Simulation summary

With CCSD(T)//ωB97X-D3(BJ), we obtain for the gas-phase dissociative ionization e⁻ + nBuNH2 → CH3CH2CH2CHNH2 + H⁺ + 2 e⁻ (parent molecule: butylamine) a thermochemical threshold energy at 0 K of 17.52 eV.

Calculations on the gas-phase dissociative electron attachment e⁻ + Si(allyl)H3 → SiH3⁻ + allyl with B2GP-PLYP-D3(BJ)//ωB97X-D3(BJ) (remark: not checked against measurements) yield a thermochemical threshold energy at 0 K of 1.78 eV.

Calculations on the gas-phase reaction of Mo(NH<sub>2</sub>) with a free electron to produce Mo and the NH<sub>2</sub>⁻ anion with B2GP-PLYP-D3(BJ)//ωB97X-D3(BJ) (remark: not checked against measurements; a structure keeps a stray imaginary mode) yield a thermochemical threshold energy at 0 K of 2.12 eV.

Calculations on e + IF<sub>7</sub> → F + IF<sub>6</sub>+ + 2e (dissociative ionization, gas phase) with B2GP-PLYP-D3(BJ)//ωB97X-D3(BJ) (remark: not checked against measurements) yield a thermochemical threshold energy at 0 K of 11.83 eV.

With CCSD(T)//ωB97X-D3(BJ), we obtain for the gas-phase EI fragmentation pathway HfHCl<sub>3</sub> + e⁻ → HfHCl<sub>2</sub> + Cl⁺ + 2e⁻ (remark: not checked against measurements) a thermochemical threshold energy at 0 K of 18.29 eV.

Calculations on the gas-phase EI fragmentation pathway NiHF + e⁻ → NiH + F⁺ + 2e⁻ with B2GP-PLYP-D3(BJ)//ωB97X-D3(BJ) (remark: not checked against measurements; spin-contaminated) yield a thermochemical threshold energy at 0 K of 22.11 eV.

Calculations on the gas-phase dissociative ionization e⁻ + ZnEt(OtBu) → Zn(OtBu) + C2H5⁺ + 2 e⁻ with r2SCAN-D4//ωB97X-D3(BJ) (remark: not checked against measurements) yield a thermochemical threshold energy at 0 K of 11.01 eV.

With ωB97M-V//ωB97X-D3(BJ), we obtain for the gas-phase dissociative ionization e⁻ + SiMe2F(NHSiMe3) → SiMe2(NHSiMe3) + F⁺ + 2 e⁻ (remark: not checked against measurements) a thermochemical threshold energy at 0 K of 24.44 eV.